Simulation summary

Within r²SCAN, Zr-site P in ZrO₂ (space group #137) is found to have a QTAIM charge of the P atom with the defect in the +1 charge state of 3.85 e and a QTAIM charge of the P atom with the defect in the -1 charge state of 2.34 e. A Br atom (bonded to Hf, and to 3 Ru of the surface; one of 2 alike) of intact adsorbed HfBr4 on Ru(0001) (clean surface) (adsorption density 0.99 nm⁻²) was studied in r2SCAN ΔSCF on r2SCAN+rVV10 geometries (remark: not checked against measurements), where its Br 3d5/2 BE shift (after adding the work function of the surface without adsorbates, reference: Br attached to Hf in HfBr₄ vapor) equals -1.43 eV, its Br 3d5/2 BE shift, initial-state part (adsorbate-free surface WF added, reference: Br bonded to Hf in gas-phase HfBr₄) equals 1.34 eV and its Br 3d5/2 BE shift due to final-state effects, referenced to Br bound to Hf in HfBr₄ vapor (WF of the adsorbate-free surface added to the BE) equals -2.77 eV. Within HSE, Dy-substituted m-phase Hf₀.₅Zr₀.₅O₂ (P21/c) with a Dy cation fraction of 6.25% and a compensating O-vacancy fraction of 1.56% (relaxed lattice parameters and positions (zero stress), one Hf₁₅Zr₁₅Dy₂O₆₃ SQS, no configurational averaging) (remark: not checked against measurements) is found to have an ε∞ (mean) of 4.32. Within rev-vdW-DF2, the reaction AlH₃(a) → AlH₂(a) + H(a) on Al-terminated γ-TiAl(110) (remark: this method puts whole depositions too far uphill) is found to have a ΔE_rxn (species adsorbed separately) of -0.42 eV. Within LAK on r2SCAN geometries, a Ga atom (neighbours O at 1.83, 1.85, 1.86 and 1.86 Å; nearest metal Zn at 2.77 Å; 2.6 Å from the defect) at interstitial H (charge 0; as H on metal; nearest metals Zn at 1.7 Å, Ga at 2.1 Å, Ga at 2.6 Å, Ga at 2.7 Å and Ga at 3.1 Å) in non-crystalline In–Ga–Zn oxide with [In]:[Ga]:[Zn] = 1:4:1 (remark: a learned potential made the glass; this form is never the stable one in HSE06) is found to have a l = 0 component of the spin population in the atom's PAW augmentation sphere of -0.002 electrons, a p-electron spin moment of the atom within its PAW sphere of -0.003 electrons and a d component of the site-projected spin magnetisation (PAW sphere) of 0.000 electrons. the gas-phase dissociative ionization e⁻ + TaF4(OSiMe3) → TaF3(OSiMe3) + F⁺ + 2 e⁻ was studied in ωB97M-V//ωB97X-D3(BJ) (remark: not checked against measurements), where its thermochemical threshold Eth(0 K) equals 23.54 eV. Si-site Cu in alpha-quartz SiO₂ (charge +1, spin 2, about C2 symmetry, nucleus: O with 2 Si at 1.61 to 1.62 Å, 4.01 Å from the atom with the most spin, mean of 2 alike) was studied in r2SCAN on HSE06 geometries (remark: a lower, rearranged state exists; in a test radical the isotropic part was over 25% off the all-electron value), where its ¹⁷O hyperfine coupling (Axx + Ayy + Azz)/3 equals -0.83 MHz and its anisotropic part b of the ¹⁷O hyperfine interaction (A∥ = a_iso + 2b) equals -1.91 MHz. Within r²SCAN, beta-Ca (remark: the lattice has imaginary phonons at 295 K in one or more functionals) is found to have a length of lattice vector a of 4.4239 Å. Measurements on it find a = 4.48 Å (β, bcc, high-temperature phase).